- 3R-MoS₂ (space group R3m), Nᵢ defect: r2SCAN+rVV10 distance from the N atom to its nearest neighbour, S (charge 0) 1.65 Å
- wurtzite CdS (space group P6₃mc), N(S) defect: DD-RSH-CAM (remark: this charge state isn't settled) distance from the N atom to its nearest neighbour, S (charge +3) 1.57 Å, displacement of the N atom from the lattice site (charge +3) 2.50 Å, distance from the N atom to its nearest neighbour, S (charge +2) 1.65 Å, displacement of the N atom from the lattice site (charge +2) 1.39 Å, distance from the N atom to its nearest neighbour, Cd (charge 0) 2.22 Å, displacement of the N atom from the lattice site (charge 0) 0.12 Å